formula  symmetry  case  method  remark  result
L12 PtNi3  Pm-3m  (111) surface, 6.2 Å film  HSEsol  -  density of states within about 0.2 eV of the Fermi level 0.330 states/eV per atom; spin polarisation near the Fermi level -52.99 %; largest spin moment on one atom 1.150 μB
Ta2CS2  -  vanadium dopant on a tantalum site in a sheet, 1 in every 14 substituted  rev-vdW-DF2  doubtful  work function 5.60 eV
gamma2-Mn5Al8  R3m  Ag substituting for Mn (next to 6 Al and 6 Mn), 1 in 10  HSE06  -  density of states within about 0.4 eV of the Fermi level 0.358 states/eV per atom; spin polarisation near the Fermi level -23.69 %; largest spin moment on one atom 3.838 μB
Ti3TaGa2N2  P3m1  -  HISS  -  density of states within about 0.4 eV of the Fermi level 0.322 states/eV per atom